Calculated properties

When a pair made of a Si substitutional on Hf and a C substitutional on O in m-HfO2 (charge +3, at a 3-fold site of O, C1 symmetry, local vibrational mode: the 2nd highest of 2, mainly a stretch of O-C) is calculated with r²SCAN (remark: its lab check passed, but had no case like this), the ¹²C→¹³C isotope shift of the harmonic frequency for the defect's C atom is -27.6 cm⁻¹, the ²⁸Si→³⁰Si isotope shift of the harmonic frequency for the defect's Si atom is -0.9 cm⁻¹ and the Δω_harm (¹⁶O → ¹⁸O at an O site 1.39 Å from the defect C) is -13.7 cm⁻¹.